1. thermal atomic layer deposition of ruthenium on Ru(0001) using sequential pulses of bis(ethylcyclopentadienyl)ruthenium, O$_2$ and NH$_3$, doses: 10 Pa for 2 s then 100 Pa for 10 s then 100 Pa for 10 s, with 5 s purges: a mean-field microkinetic model on rev-vdW-DF2 (worse than guessing on published processes) (remark: this model missed its lab check; the model has no sink for the precursor's carbon, so any that stays limits growth; no growth of Ru, with solid RuO2 favoured; that may be false, as this functional puts deposition too far uphill) net Ru growth per cycle (100 °C) 0.00 atoms/nm²